{"compound": "In2ZnMg6", "space_group": "No. 189", "system": "cadmium substituting for magnesium (12-fold site), 1 in 18", "method": "OFR2", "remark": "doubtful: it includes the strain energy of another functional's geometry", "substitution energy E_sub [eV]": 0.11}
{"compound": "BiAgSrSe3", "space_group": "No. 11", "system": "hafnium substituting for bismuth, 1 in 4", "method": "r2SCAN+rVV10", "remark": "doubtful: the moment doesn't fit the electron count, so bands are partly filled on this k-mesh", "calculated largest spacing between adjacent energy levels near the Fermi level [eV]": 1.397, "calculated HOMO-LUMO gap [eV]": 0.000}
{"compound": "laitakarite (Bi4Se2S)", "system": "neutral selenium-on-bismuth antisite defect (6-fold site), 28-atom cell, from the pure elements", "method": "rVV10", "E_f [eV]": 1.59}
{"compound": "FePd2Ni", "space_group": "No. 123", "method": "DFT-LDA", "remark": "doubtful: it includes the strain energy of another functional's geometry", "enthalpy of mixing ΔH_mix from the Pm-3m end members Ni3Fe and Pd3Fe [meV per atom]": 31.05}
{"compound": "InSiTe3", "system": "Ga substituting for Si in a sheet, 1 in 6", "method": "r2SCAN meta-GGA", "work function Φ [eV]": 5.59}
{"compound": "Sr3Al2O6", "space_group": "I4/mmm", "method": "DFT (PBEsol)", "calculated band gap [eV]": 2.08, "observed": "Sr3Al2O6 (Pa-3): band gap 6.3 eV"}
{"compound": "InNi2Y", "space_group": "No. 194", "system": "neutral vacant nickel site, 32-atom cell, from the pure elements", "method": "MACE-MPA-0 (machine-learned potential)", "E_f [eV]": 0.59}
{"compound": "SnAg2BeTe4", "space_group": "No. 121", "system": "(100) face, 15.1 Å film", "method": "r2SCAN meta-GGA", "specific surface energy [J m⁻²]": 0.46}